A neutral F monovacancy (VF) in CsHgAlF6 (space group #149) (relative to the pure elements, supercell of 27 atoms) was studied in DFT-PBEsol, where its E_form equals 3.8 eV.

Within DFT-r2SCAN, neutral O in an interstitial position (O_i) in Mg5Zn (space group #123) (54 atoms/cell) is found to have a largest displacement of a host atom of 0.093 Å.

La2Ru2Ga2C (space group C2/m) was studied in N12, where its average DOS within approximately ±0.2 eV of the Fermi level equals 0.567 states/eV per atom.

Within DFT-HSE06, a (101) slab of Nb5W4Al (space group #123) (6.4 Å slab) is found to have a calculated band gap of 0.0 eV.

CdHg3Mg4S2Se6 (space group #8) was studied in DFT-HSE06, where its mean bond length at the Cd site for 4-fold coordination equals 2.599 Å and its mean bond length at the Hg site for 4-fold coordination equals 2.639 Å.

A (100) slab of Pt4Cu5Al (space group #2) (8.4 Å slab) was studied in HSEsol, where its average DOS within approximately ±0.2 eV of the Fermi level equals 0.244 states/eV per atom.

Within DD-PBE0, a neutral B interstitial (B_i) in Al3B5N5P3 (space group #8) (32 atoms/cell) (remark: doubtful) is found to have a net spin magnetic moment per cell of 0.500 μB and a largest local magnetic moment (spin contribution) of 0.189 μB.

Within DFT-PBEsol, Zr5MnSb2 (space group I4/mcm) is found to have a net magnetic moment μ of 0.1 Bohr magnetons per atom.